DFT results

transition-state theory on r²SCAN+rVV10 gives the reaction C4H7O2* → C4H7O* + O* at a full inhibitor layer of butanoic acid (bound by nPrCOOH → C4H7O2* + ½ H2; 5.6 per nm²) on bare TiN(100) surface (1.78 nm² cell) (remark: this method missed its lab check on layers' densities and losses; faster ways of decomposing weren't searched; the loss may only thin the layer; the product can fall back, so it assumes a further step that takes 1 s; the products may lie far above their lowest places; with estimated vibrations) a log10 of the net rate per site in s⁻¹, ignoring competing reactions (150 °C) of -24.4, a log10 of the net rate per site in s⁻¹, ignoring competing reactions (250 °C) of -19.7, a log10 of the net rate per site in s⁻¹, ignoring competing reactions (350 °C) of -16.6 and a log10 of the net rate per site in s⁻¹, ignoring competing reactions (450 °C) of -14.3.
transition-state theory on optB88-vdW//r²SCAN+rVV10 gives the reaction C4H7O2* → C4H7O* + O* at a full inhibitor layer of butanoic acid (bound by nPrCOOH → C4H7O2* + ½ H2; 6.1 per nm²) on clean Cu(111) (1.48 nm² cell) (remark: r2SCAN+rVV10 missed its lab check on layers' densities and losses; faster ways of decomposing weren't searched; the product can fall back, so it assumes a further step that takes 1 s; the products may lie far above their lowest places; with estimated vibrations) a log10 of the net rate per site in s⁻¹, ignoring competing reactions (150 °C) of -21.3, a log10 of the net rate per site in s⁻¹, ignoring competing reactions (250 °C) of -17.3, a log10 of the net rate per site in s⁻¹, ignoring competing reactions (350 °C) of -14.6 and a log10 of the net rate per site in s⁻¹, ignoring competing reactions (450 °C) of -12.6.
transition-state theory on r²SCAN+rVV10 gives the reaction Ru(tmm)(CO)3 → C7H5O3Ru* + H* (by C-H scission; Ru(tmm)(CO)3 = tricarbonyl(trimethylenemethane)ruthenium) at a full inhibitor layer of acetone (bound by acetone → C3H5O* + ½ H2; 4.4 per nm²), less one molecule per cell, on clean Ru(0001) (1.57 nm² cell, gas at 10 Pa) (remark: not checked against measurements; a lower path may exist; an unconfirmed saddle; no path to this product was searched; the inhibitors move aside, over an unknown barrier; with estimated vibrations) a log10 of the net rate per site in s⁻¹, ignoring competing reactions (150 °C) of -0.8, a log10 of the net rate per site in s⁻¹, ignoring competing reactions (250 °C) of -0.9 and a log10 of the net rate per site in s⁻¹, ignoring competing reactions (350 °C) of -0.9.
transition-state theory on optB88-vdW//r²SCAN+rVV10 gives the reaction Co(CO)2* + H2 → Co(CO)(H2)* + CO on amorphous SiO2 surface with an OH density of 4.1 nm⁻² and chemisorbed O-Co(CO)2* formed when CoCp(CO)2 reacts at O-H* and releases CpH (1.45 nm² cell, gas at 10 Pa) (remark: not checked against measurements; a lower path may exist; no saddle was found; one patch of a glass that a learned potential made; the precursor's own reaction is doubtful; the slab has a lower form) a log10 of the net rate per site in s⁻¹, ignoring competing reactions (150 °C) of -11.6, a log10 of the net rate per site in s⁻¹, ignoring competing reactions (250 °C) of -8.3, a log10 of the net rate per site in s⁻¹, ignoring competing reactions (350 °C) of -6.2 and a log10 of the net rate per site in s⁻¹, ignoring competing reactions (450 °C) of -4.6.
transition-state theory on ωB97M-V//r²SCAN+rVV10 gives the reaction C6H5FN* + H* → FC6H4NH2 at a full inhibitor layer of FC6H4NH2 (bound by FC6H4NH2 + OH* → C6H5NF* + H2O; 3.3 per nm²) on a-HfO2 (6.7 OH/nm²) (1.19 nm² cell) (remark: r2SCAN+rVV10 missed its lab check on layers' densities and losses; one patch of a glass that a learned potential made; with estimated vibrations) a log10 of the net rate per site in s⁻¹, ignoring competing reactions (150 °C) of -1.9, a log10 of the net rate per site in s⁻¹, ignoring competing reactions (250 °C) of 1.4, a log10 of the net rate per site in s⁻¹, ignoring competing reactions (350 °C) of 3.4 and a log10 of the net rate per site in s⁻¹, ignoring competing reactions (450 °C) of 4.8.
transition-state theory on rev-vdW-DF2//r²SCAN+rVV10 predicts that the reaction [C8H17O3P]H* + HfCl4 → [C8H17O3P]HfCl3* + HCl at a full inhibitor layer of octylphosphonic acid (bound by OctPO3H2 → PC8H18O3* + ½ H2; 5.4 per nm²), less one molecule per cell, on bare W(110) (1.48 nm² cell, gas at 10 Pa) (remark: not checked against measurements; from a constrained structure, not a true saddle; the final products' energy is unknown; the reference layer relaxed to a lower form; the top may be a constrained point on the way into the layer; with estimated vibrations) has a log10 of the net rate per site in s⁻¹, ignoring competing reactions (150 °C) of -36.1, a log10 of the net rate per site in s⁻¹, ignoring competing reactions (250 °C) of -29.4 and a log10 of the net rate per site in s⁻¹, ignoring competing reactions (350 °C) of -24.8.
transition-state theory on optB88-vdW//r²SCAN+rVV10 predicts that the reaction [C5H14NSi]* + HfCl4 → Cl* + [C5H14NSi]HfCl3* at a full inhibitor layer of (dimethylamino)trimethylsilane (bound by SiMe3(NMe2) → SiC5H14N* + ½ H2; 2.0 per nm²) on clean Rh(111) (0.99 nm² cell, gas at 10 Pa) (remark: not checked against measurements; its electronic state is in doubt; r2SCAN+rVV10's magnetism here may be an artefact; the product can fall back, so it assumes a further step that takes 1 s; with estimated vibrations) has a log10 of the net rate per site in s⁻¹, ignoring competing reactions (150 °C) of -13.8, a log10 of the net rate per site in s⁻¹, ignoring competing reactions (250 °C) of -13.6 and a log10 of the net rate per site in s⁻¹, ignoring competing reactions (350 °C) of -13.5.
transition-state theory on HSE06-D3(BJ)//r²SCAN+rVV10 predicts that the reaction O-[C3H9Si]* + HfCl4 → O-HfCl3* + [C3H9Si]Cl at a full inhibitor layer of (dimethylamino)trimethylsilane (bound by SiMe3(NMe2) + H* → SiC3H9* + C2H7N; 2.8 per nm²), less one molecule per cell, on hydroxylated (0001) surface of wurtzite ZnO with 5.6 bridging OH groups per nm² (1.44 nm² cell, gas at 10 Pa) (remark: not checked against measurements; an unconfirmed saddle; other bonds change too; the polar slab has an unscreened field; with estimated vibrations) has a log10 of the net rate per site in s⁻¹, ignoring competing reactions (150 °C) of -17.2, a log10 of the net rate per site in s⁻¹, ignoring competing reactions (250 °C) of -11.4 and a log10 of the net rate per site in s⁻¹, ignoring competing reactions (350 °C) of -7.5.
transition-state theory on HSE06-D3(BJ)//r²SCAN+rVV10 gives the reaction Ge-H* + SiCl4 → Ge-SiCl3* + HCl on Si0.5Ge0.5(100)-(2×1), with one H on each dimer atom (1.22 nm² cell, gas at 10 Pa) (remark: r2SCAN+rVV10 missed its lab check on sticking probabilities; one random arrangement of the alloy; other bonds change too; with estimated vibrations) a log10 of the net rate per site in s⁻¹, ignoring competing reactions (150 °C) of -16.4, a log10 of the net rate per site in s⁻¹, ignoring competing reactions (250 °C) of -13.2, a log10 of the net rate per site in s⁻¹, ignoring competing reactions (350 °C) of -11.0 and a log10 of the net rate per site in s⁻¹, ignoring competing reactions (450 °C) of -9.3.
transition-state theory on HSE06-D3(BJ)//r²SCAN+rVV10 predicts that the reaction O-H* + HfCl4 → O-HfCl3* + HCl at a full inhibitor layer of bis(dimethylamino)dimethylsilane (bound by SiMe2(NMe2)2 + H* → SiC4H12N* + C2H7N; 1.4 per nm²), less one molecule per cell, on Cu2O(100) with a bridging OH density of 5.6 nm⁻², as a model of the native oxide on Cu (1.43 nm² cell, gas at 10 Pa) (remark: not checked against measurements; from a constrained structure, not a true saddle; the true top may be higher; with estimated vibrations) has a log10 of the net rate per site in s⁻¹, ignoring competing reactions (150 °C) of 4.0, a log10 of the net rate per site in s⁻¹, ignoring competing reactions (250 °C) of 4.1 and a log10 of the net rate per site in s⁻¹, ignoring competing reactions (350 °C) of 4.1.
transition-state theory on optB88-vdW//r²SCAN+rVV10 predicts that the reaction O-H* + MoF6 → O-MoF5* + HF on hydroxylated rutile SnO2(110) (4.7 terminal and 4.7 bridging OH per nm²) (1.29 nm² cell, gas at 10 Pa) (remark: r2SCAN+rVV10 missed its lab check on sticking probabilities; a lower path may exist; a proton moves first, over the path's highest saddle; includes a surface proton's move; other bonds change too; sensitive to the slab's thickness) has a log10 of the net rate per site in s⁻¹, ignoring competing reactions (150 °C) of 2.4, a log10 of the net rate per site in s⁻¹, ignoring competing reactions (250 °C) of 1.8, a log10 of the net rate per site in s⁻¹, ignoring competing reactions (350 °C) of 1.4 and a log10 of the net rate per site in s⁻¹, ignoring competing reactions (450 °C) of 1.1.
transition-state theory on r²SCAN+rVV10 predicts that the reaction Si-H* + MoCl5 → Si-Cl* + MoHCl4 on Si(110) slab with one H adsorbed on each Si atom of the top layer (1.25 nm² cell, gas at 10 Pa) (remark: this method missed its lab check on sticking probabilities) has a log10 of the net rate per site in s⁻¹, ignoring competing reactions (150 °C) of -6.6, a log10 of the net rate per site in s⁻¹, ignoring competing reactions (250 °C) of -5.5, a log10 of the net rate per site in s⁻¹, ignoring competing reactions (350 °C) of -4.7 and a log10 of the net rate per site in s⁻¹, ignoring competing reactions (450 °C) of -4.0.